Computed values

Calculations on RbScF2BrCl (space group I4/mmm) with DFT-r2SCAN yield a density of 3.229 g/cm³, a mean distance to the nearest neighbour of 2.435 Å, a lattice constant a of 5.742 Å, a lattice constant c of 17.70 Å, a mean distance from Cl to its nearest neighbour of 2.509 Å and a mean distance from Br to its nearest neighbour of 2.636 Å.
Calculations on chalcopyrite silver gallium diselenide with PET-MAD-S 1.6 (machine-learned potential) yield a formation energy of -0.5 eV per atom. Measurements on it find a formation enthalpy of -239.4 kJ/mol (298 K, EMF).
With PET-OMAD-S (machine-learned potential), we obtain for MgHfO3 (space group R32) an elastic constant C44 of 91.01 GPa, a Poisson's ratio (Hill average) of 0.258, a longitudinal speed of sound in a polycrystal of 6.444 km/s, a transverse speed of sound in a polycrystal of 3.682 km/s and an elastic Debye temperature of 530.6 K.
Calculations on MgYNS (space group R3̄m) with r2SCAN+D3(BJ) (remark: without LO-TO splitting) yield a highest zone-center phonon frequency of 513 cm⁻¹.